Calculated properties

formula; case; theory; remark; electron affinity from the bulk CBM, averaged over both surfaces [eV]
slab model of the monoclinic HfO2 (010) surface (P21/c, free-standing, 3 cation layers); bare; HSE06 on r²SCAN+rVV10 geometries; "not checked against measurements; it may have no barrier to the lower form; only metastable; the k-mesh can miss a band edge"; 3.25